Simulation summary

At the r²SCAN level, the (100) facet of Ti<sub>2</sub>Ir in I4/mmm, no. 139 (4.6 Å film) shows a density of states within about 0.2 eV of the Fermi level of 1.279 states/eV per atom.
At the r²SCAN level, a neutral Al antisite on the Pd site in Ta<sub>2</sub>PdAl<sub>3</sub> in P6<sub>3</sub>/mmc, no. 194 (36-atom cell) shows a largest shift of a host atom of 0.076 Å.
At the r²SCAN level, a Te substitutional on As in NaCl-type indium arsenide (1 in 16) shows a lattice constant a of 5.718 Å, a mean distance from the doped site to its 6 nearest neighbours of 2.983 Å and a change in volume per atom of 1.795 %.
According to r2SCAN+rVV10, LuAu<sub>3</sub> in Pmmn, no. 59 has a density of states within about 0.2 eV of the Fermi level of 0.314 states/eV per atom.
According to MACE-MPA-0 (machine-learned potential), ScPtNiGa in P-6m2, no. 187 has a lowest optical phonon at the zone centre (negative if imaginary) of 63.43 cm⁻¹.
At the PET-OMat-S (machine-learned potential) level, the (001) facet of Ti<sub>8</sub>Zn in I4/mmm, no. 139 (3.9 Å film) shows a surface energy of 1.41 J/m2.
At the LDA level, Sc<sub>5</sub>GeSe<sub>5</sub> in C2/m, no. 12 shows a density of states within about 0.4 eV of the Fermi level of 0.251 states/eV per atom.
At the GGA-PBEsol level, the (101) facet of NbPd<sub>2</sub>Al<sub>3</sub> in P4/mmm, no. 123 (5.6 Å film) shows a work function of 4.51 eV.
At the GGA-PBEsol level, a neutral Pt antisite on the Ge site (site 1 of 3) in Ti<sub>4</sub>Pt<sub>4</sub>Ge<sub>3</sub>Si in Cm, no. 8 (36-atom cell) (remark: doubtful: the moment doesn't fit the electron count, so bands are partly filled on this k-mesh) shows a calculated widest gap near the Fermi level of 0.564 eV and a calculated gap between filled and empty levels of 0.000 eV.
At the HSE level, TaV2W2Si10 in I4/mmm shows a formation energy of -0.42 eV/atom.
According to rev-vdW-DF2, the (100) surface of Sr3As2 in Immm (9.1 Å film) (remark: doubtful: it includes the strain energy of another functional's geometry) has a surface energy of 0.75 J/m2.
At the HSE level, the (110) facet of Sc<sub>4</sub>PS<sub>4</sub> in I4/m, no. 87 (17.3 Å film) (remark: doubtful: it includes the strain energy of another functional's geometry) shows a surface energy of 1.05 J/m2.
At the Stillinger-Weber (force field) level, Hg2Zn2SeTe3 in P3m1 shows a bulk modulus of 49 GPa.
At the GGA-PBEsol level, the (100) surface of Ca2MgNi2 in Immm (6.2 Å film) shows a work function of 3.38 eV.
According to GGA-PBEsol, the (110) surface of Pt3AuZn2 in P4/mmm (8.0 Å film) has a work function of 5.13 eV.
At the WC level, the (010) facet of HfTiN<sub>2</sub> in Pmmn, no. 59 (8.7 Å film) (remark: doubtful: it includes the strain energy of another functional's geometry) shows a surface energy of 1.74 J/m2.
At the vdW-DF2 level, the (010) facet of Ag<sub>7</sub>Zn<sub>2</sub>Ga<sub>2</sub> in Imm2, no. 44 (11.7 Å film) shows a density of states within about 0.2 eV of the Fermi level of 0.296 states/eV per atom.
At the HSE level, Al substituting for Ge in a sheet of GeO (12.5% Al) shows a calculated widest gap near the Fermi level of 1.663 eV, a calculated gap between filled and empty levels of 1.663 eV, a net spin moment of the cell of 1 μB and a largest spin moment on one atom of 0.094 μB.
At the GGA-PBEsol level, the (100) facet of Rb<sub>2</sub>HgGeSe<sub>4</sub> in I-4, no. 82 (11.6 Å film) shows a surface energy of 0.18 J/m2.
According to GGA-PBEsol, a neutral Pb-on-Bi antisite (site 2 of 3) in PbBi3Fe3TiO12 in P1 (40-atom cell, from the pure elements) (remark: not the ground state; doubtful: the cell isn't fully relaxed) has a formation energy of 0.23 eV.
According to HSE, RuRhCr<sub>2</sub>P<sub>4</sub> in Pm, no. 6 (remark: not the ground state; doubtful: the cell isn't fully relaxed) has a density of states within about 0.4 eV of the Fermi level of 0.246 states/eV per atom, a spin polarisation near the Fermi level of -20.30 % and a largest spin moment on one atom of 2.695 μB.
According to BLYP, W2IrRh in I4/mmm has a density of states within about 0.2 eV of the Fermi level of 0.467 states/eV per atom and a mean Fermi velocity of 7.374 10⁵ m/s.
According to PET-OMat-S (machine-learned potential), Pb<sub>4</sub>Sn<sub>4</sub>S<sub>4</sub>Te<sub>3</sub>Se in Cm, no. 8 (remark: doubtful: the cells may differ in a second way, such as a distortion that only some of them made, so their differences needn't come from the stated change) has a volume of 29.6 Å³/atom.
At the HSE12s level, the (001) surface of RuNiSi in Pnma (10.4 Å film) (remark: doubtful: it includes the strain energy of another functional's geometry) shows a surface energy of 2.69 J/m2.
According to HSE06+D3, a two-dimensional crystal of diindium pentatelluride in C2/m, no. 12 (4 layers) has a calculated band gap of 1.38 eV.
According to TASK, LiFeCl<sub>4</sub> in I-4, no. 82 has a largest spin moment on one atom of 4.055 μB.
At the HSE level, Te substituting for As in Ba4AsSe2Cl in P2/m (1 in 4) shows a calculated widest gap near the Fermi level of 1.123 eV and a calculated gap between filled and empty levels of 0.000 eV.
At the r²SCAN level, Ga<sub>2</sub>Al<sub>4</sub>As<sub>5</sub>Sb in Cm, no. 8 shows a lattice constant a of 13.49 Å, a lattice constant b of 4.074 Å and a lattice constant c of 11.51 Å.
According to MACE-MPA-0 (machine-learned potential), HfAgAu<sub>7</sub> in Fmm2, no. 42 has a volume of 18.3 Å³/atom.
According to GGA-PBEsol, Bi substituting for Ru in B2 VRu in Pm-3m (1 in 16) has a substitution energy of 2.94 eV.
According to GAM, the (010) facet of RuRh<sub>2</sub>Co<sub>2</sub>Al<sub>5</sub> in Cm, no. 8 (4.1 Å film) has a density of states within about 0.2 eV of the Fermi level of 0.804 states/eV per atom, a spin polarisation near the Fermi level of -33.20 % and a largest spin moment on one atom of 1.486 μB.
At the GGA-PBEsol level, PrNiZn in P-62m, no. 189 shows a density of states within about 0.4 eV of the Fermi level of 2.568 states/eV per atom, a spin polarisation near the Fermi level of 70.17 % and a largest spin moment on one atom of 1.901 μB.